Computed values

Q: What does PBEsol give for the Si supercell with 3 Si removed and 1 B and 1 F inserted (q = −1, structure 386759)?
A: The energy relative to the starting structure is 0.15 eV.

Q: What does PBEsol give for Ge: germanium with 1 B, 1 Sn and 2 H added, and 3 Ge removed, in charge state −1, structure a1c7ab?
A: The energy relative to the starting structure is -1.17 eV.